Simulation summary

GGA-PBE predicts that HfGeO4 (I41md, no. 109) has a directionally averaged hole effective mass (harmonic mean) of 1.807 m_e.
PBEsol+U predicts that NaCrO2 (C2/m, no. 12) (ε_[001] = +3%, uniaxial) has a largest atomic spin magnetic moment of 2.662 μB.
GGA-PBEsol gives Mo2CuCo (P3m1) a net magnetization of 0.2 Bohr magnetons per atom.
mBJ gives chalcopyrite ZnSiAs2 a directionally averaged hole effective mass (harmonic mean) of 0.240 m_e.